| Crystal | Symmetry | Case | Method | Result |
|---|---|---|---|---|
| cubic Sn6SiO8 | F-43m | at 5 GPa | MACE-MPA-0 (machine-learned potential) | min. optical phonon freq. at Γ (imag. as negative) 21.57 cm^-1 |
| In2GaNAs2 | P3m1 | - | HSE06 | c33 165.0 GPa; c44 29.65 GPa; Poisson's ratio (Voigt–Reuss–Hill average) 0.306; Vickers hardness (empirical model) 5.178 GPa; longitudinal sound speed in the polycrystalline material 4.577 km s⁻¹; speed of sound (shear waves, polycrystal) 2.421 km s⁻¹ |
| trigonal V4In2CO | P-3m1 | - | r2SCAN+SOC | mean atomic volume 14 Å³/atom |
| Ge4Si | C2/m | - | PBEsol | heat of formation 0.0 eV atom⁻¹ |
| hexagonal Ba2CaCl6 | P-62m | - | PET-OMat-S (machine-learned potential) | mean atomic volume 28 Å³/atom |
| TaInS2 | P-6m2 | +1.2% uniaxial strain along [0001] | HSEsol | DOS within ~0.2 eV of EF 0.306 states/eV per atom; avg. Fermi velocity vF 4.991 10⁵ m/s |
| VS2 | R-3m | - | r2SCAN+D3(BJ) | min. optical phonon freq. at Γ (imag. as negative) 145.0 cm^-1 |
| Zn5S3TeSe | P1 | - | MACE-MPA-0 (machine-learned potential) | speed of sound (shear waves, polycrystal) 2.458 km s⁻¹; θD from elastic constants 289.1 K |